Relaxed structures from a DFT study of the etch step (*Si)SiBr3 + HBr(g) → *SiH + SiBr4(g) (HBr breaking the last Si-Si back bond) on Si(111), with one H on each top Si atom

They can include metastable forms, forms that only their symmetry keeps from distorting, and reference structures, such as a clean host or a free molecule. Many lattices were held, and may come from another functional. Learned potentials proposed many of the starting structures, and made any amorphous part.

A slab (4 Br, 18 H and 55 Si atoms), relaxed in r2SCAN+rVV10 with the first 27 atoms held:
77
Lattice="11.531 0 0 -5.7655 9.9861 0 0 0 25" pbc="T T F"
H 1.922 1.11 6
H 5.765 1.11 6
H 9.609 1.11 6
H 0 4.438 6
H 3.844 4.438 6
H 7.687 4.438 6
H -1.922 7.767 6
H 1.922 7.767 6
H 5.766 7.767 6
Si 1.922 1.11 7.496
Si 5.765 1.11 7.496
Si 9.609 1.11 7.496
Si 0 4.438 7.496
Si 3.844 4.438 7.496
Si 7.687 4.438 7.496
Si -1.922 7.767 7.496
Si 1.922 7.767 7.496
Si 5.766 7.767 7.496
Si 0 0 8.28
Si 3.844 0 8.28
Si 7.687 0 8.28
Si -1.922 3.329 8.28
Si 1.922 3.329 8.28
Si 5.766 3.329 8.28
Si -3.844 6.657 8.28
Si 0 6.657 8.28
Si 3.844 6.657 8.28
Si -0.003 0.003 10.627
Si 3.843 0.01 10.622
Si 7.692 0.003 10.624
Si -1.921 3.325 10.627
Si 1.923 3.329 10.636
Si 5.766 3.33 10.636
Si 0.007 6.653 10.621
Si 3.845 6.656 10.636
Si 7.679 6.654 10.623
Si 0.001 2.219 11.424
Si 3.845 2.225 11.437
Si 7.689 2.219 11.42
Si 1.927 5.545 11.434
Si 5.762 5.545 11.44
Si -1.923 5.551 11.382
Si -3.841 8.875 11.385
Si 0 8.876 11.375
Si 3.844 8.877 11.419
Si -1.925 5.56 13.715
Si -3.834 8.872 13.718
Si -0.006 8.874 13.704
Si 0.001 2.219 13.779
Si 3.844 2.205 13.803
Si 7.69 2.22 13.773
Si 1.907 5.555 13.8
Si 5.777 5.554 13.809
Si 3.844 8.878 13.771
Si 1.914 1.081 14.525
Si 5.779 1.08 14.516
Si 9.61 1.109 14.535
Si -0.033 4.446 14.52
Si 7.718 4.442 14.526
Si -1.915 7.771 14.49
Si 1.902 7.791 14.515
Si 5.784 7.791 14.521
Si 3.84 4.439 14.561
H 1.908 0.987 16.012
H 5.79 0.976 16.002
H 9.608 1.106 16.03
H -0.123 4.489 16.006
H 7.808 4.469 16.012
H -1.892 7.781 15.982
H 1.824 7.847 16.002
H 5.849 7.86 16.006
Si 3.828 4.421 16.918
Br 2.042 3.43 17.775
Br 5.601 3.397 17.768
Br 3.846 6.484 17.783
H 6.424 6.51 18.252
Br -3.715 6.788 18.42

A slab (4 Br, 18 H and 55 Si atoms), relaxed in r2SCAN+rVV10 with the first 27 atoms held:
77
Lattice="11.531 0 0 -5.7655 9.9861 0 0 0 25" pbc="T T F"
H 1.922 1.11 6
H 5.765 1.11 6
H 9.609 1.11 6
H 0 4.438 6
H 3.844 4.438 6
H 7.687 4.438 6
H -1.922 7.767 6
H 1.922 7.767 6
H 5.766 7.767 6
Si 1.922 1.11 7.496
Si 5.765 1.11 7.496
Si 9.609 1.11 7.496
Si 0 4.438 7.496
Si 3.844 4.438 7.496
Si 7.687 4.438 7.496
Si -1.922 7.767 7.496
Si 1.922 7.767 7.496
Si 5.766 7.767 7.496
Si 0 0 8.28
Si 3.844 0 8.28
Si 7.687 0 8.28
Si -1.922 3.329 8.28
Si 1.922 3.329 8.28
Si 5.766 3.329 8.28
Si -3.844 6.657 8.28
Si 0 6.657 8.28
Si 3.844 6.657 8.28
Si 3.843 0.009 10.623
Si 7.691 0 10.627
Si 11.528 0.002 10.626
Si 1.924 3.329 10.636
Si 5.766 3.328 10.636
Si 9.61 3.323 10.624
Si 0.008 6.653 10.622
Si 3.844 6.656 10.636
Si 7.679 6.653 10.621
Si 0.002 2.218 11.422
Si 3.845 2.224 11.44
Si 7.69 2.218 11.419
Si -1.922 5.548 11.375
Si 1.927 5.544 11.435
Si 5.762 5.544 11.435
Si -3.841 8.875 11.383
Si -0.002 8.875 11.383
Si 3.845 8.875 11.424
Si -1.922 5.556 13.705
Si -3.833 8.874 13.715
Si -0.01 8.871 13.716
Si 0.002 2.218 13.776
Si 3.845 2.205 13.808
Si 7.692 2.217 13.772
Si 1.909 5.556 13.801
Si 5.779 5.555 13.801
Si 3.845 8.875 13.778
Si 1.913 1.081 14.527
Si 5.78 1.081 14.52
Si 9.612 1.108 14.536
Si -0.031 4.444 14.516
Si 7.72 4.442 14.517
Si -1.922 7.761 14.49
Si 1.901 7.79 14.522
Si 5.79 7.789 14.521
Si 3.844 4.441 14.559
H 1.898 0.987 16.013
H 5.808 0.988 16.005
H 9.61 1.11 16.032
H -0.123 4.487 16.003
H 7.808 4.481 16.004
H -1.923 7.74 15.982
H 1.822 7.843 16.009
H 5.869 7.844 16.008
Si 3.828 4.457 16.916
Br 2.062 3.423 17.77
Br 5.609 3.415 17.777
Br 3.849 6.499 17.773
H 4.361 1.154 18.262
Br -1.801 9.781 18.453

A slab (4 Br, 18 H and 55 Si atoms), relaxed in r2SCAN+rVV10 with the first 27 atoms held:
77
Lattice="11.531 0 0 -5.7655 9.9861 0 0 0 25" pbc="T T F"
H 1.922 1.11 6
H 5.765 1.11 6
H 9.609 1.11 6
H 0 4.438 6
H 3.844 4.438 6
H 7.687 4.438 6
H -1.922 7.767 6
H 1.922 7.767 6
H 5.766 7.767 6
Si 1.922 1.11 7.496
Si 5.765 1.11 7.496
Si 9.609 1.11 7.496
Si 0 4.438 7.496
Si 3.844 4.438 7.496
Si 7.687 4.438 7.496
Si -1.922 7.767 7.496
Si 1.922 7.767 7.496
Si 5.766 7.767 7.496
Si 0 0 8.28
Si 3.844 0 8.28
Si 7.687 0 8.28
Si -1.922 3.329 8.28
Si 1.922 3.329 8.28
Si 5.766 3.329 8.28
Si -3.844 6.657 8.28
Si 0 6.657 8.28
Si 3.844 6.657 8.28
Si 3.844 0.006 10.629
Si -1.922 3.331 10.62
Si 1.928 3.33 10.635
Si 5.764 3.331 10.634
Si 0.009 6.651 10.628
Si 3.844 6.651 10.635
Si 7.681 6.655 10.629
Si -5.764 9.984 10.621
Si 1.921 9.985 10.62
Si 0 2.218 11.394
Si 3.848 2.223 11.44
Si 7.691 2.218 11.399
Si 1.929 5.542 11.446
Si 5.762 5.543 11.443
Si -1.922 5.551 11.397
Si -3.841 8.876 11.404
Si -0.001 8.872 11.396
Si 3.844 8.876 11.397
Si -0.006 2.216 13.733
Si 7.697 2.215 13.741
Si -1.922 5.554 13.737
Si -3.84 8.874 13.748
Si -0.002 8.868 13.735
Si 3.844 8.879 13.737
Si 3.851 2.207 13.809
Si 1.916 5.547 13.818
Si 5.776 5.551 13.814
Si 1.902 1.103 14.509
Si 5.796 1.088 14.514
Si 9.613 1.105 14.509
Si -0.026 4.423 14.516
Si 7.713 4.424 14.52
Si -1.919 7.767 14.517
Si 1.924 7.789 14.521
Si 5.765 7.792 14.521
Si 3.848 4.433 14.591
H 5.866 1.041 16.002
H 1.842 1.093 15.998
H 9.617 1.107 16.004
H -0.104 4.379 16.004
H 7.783 4.389 16.009
H -1.914 7.765 16.011
H 1.922 7.866 16.011
H 5.758 7.87 16.006
Si 3.852 4.437 16.974
Br 2.05 5.391 17.846
Br 5.6 5.499 17.834
Br 3.94 2.385 17.853
H 2.057 0.413 18.221
Br -4.189 9.089 18.517

A slab (4 Br, 18 H and 55 Si atoms), relaxed in r2SCAN+rVV10 with the first 27 atoms held:
77
Lattice="11.531 0 0 -5.7655 9.9861 0 0 0 25" pbc="T T F"
H 1.922 1.11 6
H 5.765 1.11 6
H 9.609 1.11 6
H 0 4.438 6
H 3.844 4.438 6
H 7.687 4.438 6
H -1.922 7.767 6
H 1.922 7.767 6
H 5.766 7.767 6
Si 1.922 1.11 7.496
Si 5.765 1.11 7.496
Si 9.609 1.11 7.496
Si 0 4.438 7.496
Si 3.844 4.438 7.496
Si 7.687 4.438 7.496
Si -1.922 7.767 7.496
Si 1.922 7.767 7.496
Si 5.766 7.767 7.496
Si 0 0 8.28
Si 3.844 0 8.28
Si 7.687 0 8.28
Si -1.922 3.329 8.28
Si 1.922 3.329 8.28
Si 5.766 3.329 8.28
Si -3.844 6.657 8.28
Si 0 6.657 8.28
Si 3.844 6.657 8.28
Si 3.843 0.009 10.621
Si 7.693 0.002 10.625
Si 11.527 0.003 10.626
Si 1.923 3.328 10.636
Si 5.765 3.329 10.636
Si 9.61 3.325 10.626
Si 0.008 6.652 10.621
Si 3.845 6.656 10.636
Si 7.679 6.653 10.622
Si 0.001 2.219 11.423
Si 3.845 2.224 11.435
Si 7.689 2.218 11.42
Si 1.928 5.544 11.436
Si 5.762 5.544 11.438
Si -1.922 5.55 11.382
Si -3.842 8.875 11.382
Si 0 8.875 11.375
Si 3.846 8.876 11.422
Si -1.922 5.558 13.714
Si -3.835 8.871 13.714
Si -0.005 8.872 13.705
Si 0.002 2.219 13.779
Si 3.845 2.204 13.803
Si 7.691 2.218 13.773
Si 1.911 5.554 13.803
Si 5.78 5.555 13.806
Si 3.847 8.875 13.776
Si 1.915 1.079 14.523
Si 5.779 1.078 14.517
Si 9.611 1.107 14.536
Si -0.03 4.445 14.522
Si 7.72 4.441 14.522
Si -1.916 7.77 14.488
Si 1.904 7.79 14.518
Si 5.789 7.789 14.526
Si 3.845 4.437 14.559
H 1.908 0.981 16.009
H 5.79 0.98 16.004
H 9.609 1.107 16.031
H -0.12 4.487 16.009
H 7.809 4.47 16.008
H -1.901 7.78 15.98
H 1.824 7.846 16.005
H 5.864 7.851 16.012
Si 3.826 4.429 16.916
Br 2.057 3.404 17.772
Br 5.61 3.405 17.779
Br 3.844 6.479 17.775
H 6.782 5.848 18.431
Br -3.597 6.688 18.474
